TaRu₁₆Si₁₅ (Fm3̄m, No. 225) / r2SCAN, from the Fermi surface / ⟨ħω_p⟩: 3.90 eV